DFT results

When Ti substituting for Al at the Σ3 (112)[1-10] symmetric tilt grain boundary in NiAl with the CsCl structure (Γ = 1/0.80 atoms/nm²) is calculated with RPBE (remark: not checked against measurements), the segregation energy from a substitutional site in bulk NiAl (negative if bound) (most stable site) is -0.05 eV.